Q: What does DFT-r2SCAN give for an O atom (neighbours Ga at 1.89 Å (which has 4 O), In at 2.15 Å (6 O), In at 2.30 Å (5 O), In at 2.37 Å (4 O); 2.45 Å from the defect) at interstitial H (charge -1; as H on metal; nearest metals In at 1.9 Å, In at 1.9 Å, Zn at 2.9 Å, Ga at 3.1 Å and Zn at 3.7 Å) in amorphous InGaZnO4 quenched at 270 K/ps (remark: such values missed their lab check; a learned potential made the glass; usually not the lowest form at this charge)?
A: The oxygen-17 quadrupolar coupling C_Q is -1.65 MHz and the quadrupolar asymmetry parameter ηQ is 0.79.